At the r2SCAN+rVV10 level, Cs adatom on a free-standing 1T-PtSe2 monolayer with a nearest-neighbour Se divacancy across the layer, one vacancy in the top and one in the bottom face (at the site where it adsorbs) shows a net atomic charge of Cs from Bader analysis of 0.86 e, a Hirshfeld moment on Cs of 0.01 Bohr magnetons, a net spin moment of 1 Bohr magnetons and a nearest-neighbour Cs–Pt distance of 3.73 angstrom.

According to r2SCAN+rVV10, Cs adatom on free-standing O-doped 1H-WS2 monolayer (one upper-face S replaced by O) (at the site where it settles coming from above) has a net atomic charge of Cs from Bader analysis of 0.92 e, a nearest-neighbour Cs–O distance of 2.77 angstrom and a nearest-neighbour Cs–W distance of 4.23 angstrom.